At the AM05 level, Mn3PdPt2Ni6 [C2/m] (remark: doubtful: it includes the strain energy of another functional's geometry) shows an energy of mixing from MnPtNi2 and MnPdNi2 in the P4/mmm structure of -1.938 meV/atom.